At the HSE06-D3(BJ)//r2SCAN+rVV10 level, the reaction N-H* + Ti(NMe2)4 → N-Ti(NMe2)3* + HNMe2 (first ligand exchange) on β-Si3N4(0001) with 6.0 NH2 and 6.0 NH per nm² (1.50 nm² cell) (remark: not checked against measurements; includes a rearrangement after desorption) shows a product desorption energy of -0.38 eV.
According to rev-vdW-DF2//r2SCAN+rVV10, the etch step (*O)3Si(CH3) + HF(g) + NH3(g) → (*O)2SiF(CH3) + *OH + NH3(g) (HF breaking the Si-O back bond, with NH3 as the proton's relay) on amorphous SiO2 with 4.1 Si-CH3 per nm² (at the Si that starts bonded to O at 1.61, O at 1.64, O at 1.66 and C at 1.84 Å, whose 1.66 Å bond breaks, 1.45 nm² cell) (remark: not checked against measurements; a better way to the gas may need less; may include the release of crowding strain; one patch of a glass that a learned potential made; one site of one small amorphous model) has a desorption energy of the gas-phase product of 0.75 eV.